Simulation summary

4H-SiC (P63mc), Cl on C's site next to interstitial H, 4H polytype, charge +1, spin 1/2, on the quasi-cubic site of C, about C1 symmetry, nucleus: Cl with 4 Si at 2.21 to 2.51 Å, part of the defect, 2.51 Å from the atom with the most spin
functional: HSE06 hybrid DFT
remark: the isotropic part lacks core polarization; in a test radical the isotropic part was over 25% off the all-electron value
smallest-magnitude principal component of A(³⁵Cl): 72.3 MHz
³⁵Cl HFC tensor principal component (intermediate in magnitude): 73.7 MHz
largest-magnitude principal value of the ³⁵Cl hyperfine tensor: 79.1 MHz